| Formula | System | Method | Remark | Result |
|---|---|---|---|---|
| the reaction CHC(O)CC(O)O* + O* → CC(O)CC(O)O* + OH* on Ir(100) | - | rev-vdW-DF2 | - | C–H distance in the transition state, breaking bond 1.39 Å; H···O distance in the TS geometry (bond making) 1.27 Å; TS imaginary mode frequency with a frozen slab (absolute value) 1579 cm-1; q_ads(TS), net Bader charge -1.62 e; ΔZPE‡ (forward) -0.15 eV |
| elementary step CH3CH(CH3)OH* → CH3C(CH3)OH* + H* on the Ru(0001) surface precovered by 3.1 Me-amd nm⁻² | 1.59 nm² cell, Me-amd: N,N'-dimethylacetamidinate | rev-vdW-DF2 | the barrier may be too high, as the path starts above the reactants' lowest state | C–H distance in the transition state, breaking bond 1.50 Å; TS imaginary mode frequency with a frozen slab (absolute value) 814 cm-1; q_ads(TS), net Bader charge -0.16 e; ΔZPE‡ (forward) -0.16 eV |
| C2H5(ads) → C2H4(ads) + H(ads) on Al-terminated NiAl(100) | - | rev-vdW-DF2 | - | C–H distance in the transition state, breaking bond 1.57 Å; TS imaginary mode frequency with a frozen slab (absolute value) 1242 cm-1; q_ads(TS), net Bader charge -1.45 e; ΔZPE‡ (forward) -0.19 eV |
| H elimination from adsorbed Rh(hfac)(CO)2, Rh(hfac)(CO)2* → Rh(CF3C(O)CC(CF3)O)(CO)2* + H*, on Rh(211) at an Si precoverage of 4.5 nm⁻² | 1.78 nm² cell, hfac: hexafluoroacetylacetonate | rev-vdW-DF2 | - | C–H distance in the transition state, breaking bond 1.56 Å; TS imaginary mode frequency with a frozen slab (absolute value) 884 cm-1; q_ads(TS), net Bader charge -2.36 e; ΔZPE‡ (forward) -0.17 eV |
| reaction MoCp(CO)2(NO)* → Mo(cyclo[CCHCHCHCH])(CO)2(NO)* + H* on Mo(110) precovered with 4.6 NH per nm² | 1.75 nm² cell | rev-vdW-DF2 | the barrier may be far too high, as the path may not begin at the reactant's lowest pose | C–H distance in the transition state, breaking bond 1.45 Å; TS imaginary mode frequency with a frozen slab (absolute value) 1002 cm-1; q_ads(TS), net Bader charge -2.64 e; ΔZPE‡ (forward) -0.17 eV |